Calculated properties

RPBE ΔSCF on r2SCAN+rVV10 geometries predicts that a C atom (bonded to H and 2 C, and to 2 Ru of the surface; one of 2 alike) of intact adsorbed Pt(MeCp)Me3 on clean Ru(0001) (θ = 0.99 nm⁻²) (remark: not checked against measurements; partly dissociated, with a bond stretched by over 18%; at best metastable, as a reacted form is lower) has a core-level C 1s binding-energy shift (relative to C bonded to H, 2 C and Pt in gaseous Pt(MeCp)Me3, 1.43, 1.43 and 2.33 Å from its heavy neighbours, after adding the adsorbate-free surface's work function) of -0.49 eV.
PBEsol ΔSCF on r2SCAN+rVV10 geometries gives a C atom (in C16H36MgN4; bonded to H, N and 2 C; one of 4 alike) of reacted bis(N,N'-diisopropylacetamidinato)magnesium (turned into C16H36MgN4 (with H2 from the slab, on O)) on α-cristobalite SiO2(101) with 4.9 single silanols per nm² (coverage 0.61 per nm²) (remark: not checked against measurements; other products may be lower) a core-level C 1s binding-energy shift (relative to C bonded to H, N and 2 C in gaseous Mg(iPr-amd)2) of 0.96 eV.
PBEsol ΔSCF on r2SCAN+rVV10 geometries gives a C atom (in C13H17HfO; bonded to 3 C and Hf) of the adsorbed product of the step O-H* + Hf(MeCp)2Me(OMe) → O-Hf(MeCp)2(OMe)* + CH4 on hydroxylated α-Al2O3 (0001) facet with bridge-bonded OH at a surface concentration of 15.3/nm² (θ = 0.73 nm⁻²) (remark: not checked against measurements; the product may have lower forms) a core-level C 1s binding-energy shift (relative to C bonded to 3 C and Hf in gaseous Hf(MeCp)2Me(OMe)) of -1.44 eV.
HSE06 ΔSCF on r2SCAN+rVV10 geometries predicts that a C atom (in a molecule with no bond to the surface; bonded to 3 H and Si; one of 3 alike) of intact adsorbed SiMe3(NMe2) on a-InGaZnO4 (6.9 OH/nm²) (θ = 0.86 nm⁻²) (remark: not checked against measurements; one small patch, and a learned potential made the glass; the surface is metastable, as it has a lower form) has a C 1s core-level shift relative to C bonded to 3 H and one Si in gas-phase SiMe3(NMe2) of -1.07 eV.